With DFT (PBEsol), we obtain for neutral B on the C site (site 1 of 3) in B2 Be1 C2 (Pmmn) (pure-element reservoirs, 40-atom supercell) a formation energy E_f of 2.36 eV.
With HISS, we obtain for ordered Cd0.8Hg0.2S0.6Te0.4 (Cm) a calculated direct gap E_g,dir of 1.301 eV.